DFT results

Compound & Case & Functional & GS spin multiplicity \\
\hline
gaseous TiCl2(NH3) & name: amminedichlorotitanium & ωB97M-V//ωB97X-D3(BJ) & 3 \\